Calculated properties

formula, symmetry, case, method, remark, result
Pb diffusion along the Σ5(310)[001] STGB in fcc Rh, -, -, DFT-r2SCAN, this method missed its lab check, activation energy for diffusion along [001] (including any defect formation energy) 2.15 eV; activation energy for diffusion along [1-30] (including any defect formation energy) 2.35 eV
Si(001)-2×1 surface without adsorbates, -, "band of the twist of GeH2 bonded to two Ge (one mode per cell) at the reacting site after the step Ge2H6(g) → Ge2H5* + H* (at neighbouring atoms of two dimers in one row (bare Si and bare Ge)), simulation cell of 2.4 nm²", r²SCAN+rVV10, the product may have lower forms, proportion of the band due to the named motion 74 %
non-crystalline In–Ga–Zn oxide with [In]:[Ga]:[Zn] = 1:3:2, -, O vacancy holding two H (charge 0), DFT-r2SCAN, not checked against measurements; a learned potential made the glass; with the core hole its sign may differ; some sites aren't minima in HSE06; some sites include a lasting rearrangement of the glass, "average over 8 defect sites of the mean initial-state O 1s core-level binding-energy shift of O atoms within 4 Å of the defect, relative to the same atoms without the defect 0.03 eV; minimum over 8 defect sites of the mean initial-state O 1s core-level binding-energy shift of O atoms within 4 Å of the defect, relative to the same atoms without the defect -0.14 eV; initial-state O 1s binding energy shift (averaged over O atoms within 4 Å of the defect, relative to the same atoms in the defect-free structure, maximum of 8 sites) 0.17 eV; scatter (1σ) of the initial-state O 1s binding-energy shift among 8 sites, each averaged over the O within 4 Å of the defect, relative to the same atoms without it 0.09 eV"
splitting of surface-bound CH3CH2CH2CH2 into surface-bound CH3CH2CH2CH and one hydrogen adatom on the molybdenum/silicon-terminated (110) face of tetragonal MoSi2, -, -, rev-vdW-DF2, -, C-H bond length in the transition state (breaking bond) 1.75 Å; modulus of the imaginary harmonic frequency of the transition structure on a rigid slab 760 cm⁻¹; total net Bader charge of the adsorbed species in the TS geometry -0.98 e; zero-point energy correction to the forward activation energy -0.17 eV
bare C54-phase TiSi2(001), -, "C atom (bonded to 2 H, N and C; one of 6 alike) of intact adsorbed Ta(NtBu)(NEt2)3, areal coverage of 0.64 per square nanometer", r²SCAN ΔSCF on r²SCAN+rVV10 geometries, "not checked against measurements; the thin slab distorts; the surface is metastable, as it has a lower form; partly dissociated, with a bond stretched by over 18%; at best metastable, as a reacted form is lower; a bond of the surface opens", "core-level C 1s binding-energy shift (relative to C bonded to 2 H, N and C in gaseous Ta(NtBu)(NEt2)3, a mean over 6 such atoms, after adding the adsorbate-free surface's work function) -1.45 eV; initial-state part of the C 1s shift (relative to C bonded to 2 H, N and C in gaseous Ta(NtBu)(NEt2)3, a mean over 6 such atoms, after adding the adsorbate-free surface's work function) 0.40 eV; final-state (screening) part of the C 1s shift (relative to C bonded to 2 H, N and C in gaseous Ta(NtBu)(NEt2)3, a mean over 6 such atoms, after adding the adsorbate-free surface's work function) -1.85 eV"
hexagonal lanthanum oxide, "P-3m1, trigonal", "iron substituting for lanthanum (Fe(La)), net magnetization 6 μB (q = +1), 5 μB (q = 0)", DFT-HSE06, the host itself traps this carrier about as well, (0/+) CTL above the VBM 0.69 eV; (0/+) CTL below the CBM 4.55 eV
the reaction AlH3(N(CH3)3)* → AlH3* + N(CH3)3* on Ru(0001) precovered with 9.8 O per nm², -, 1.02 nm² cell, harmonic transition-state theory on r²SCAN+rVV10//rev-vdW-DF2, "the same calculation in rev-vdW-DF2 missed its lab check on clean surfaces' barriers; the barrier may be too high, as the path starts above the reactants' lowest state; any barrier to entering the layer is left out; may be too fast, as any rise to the separated fragments isn't counted", "log10 of the reactive uptake coefficient at 300 °C, excluding site blocking by the layer 0.0"
amorphous InGaZnO4 generated with a cooling rate of 3 K/ps, -, "O atom (neighbours Ga at 1.89 Å (which has 5 O), In at 2.14 Å (6 O), In at 2.24 Å (4 O), In at 2.28 Å (6 O); 2.93 Å from the defect) at an O vacancy holding one H (charge 0; as H on metal; the missing O was bonded to 2 In and 1 Zn; nearest metals In at 1.9 Å, In at 2.1 Å, Zn at 2.1 Å, Ga at 3.3 Å and Zn at 3.4 Å)", LAK on r²SCAN geometries, a learned potential made the glass; it may ionize in a larger cell; this form is never the stable one in HSE06, s-orbital spin population in the atom's PAW sphere 0.006 electrons; p-orbital spin population in the atom's PAW sphere 0.035 electrons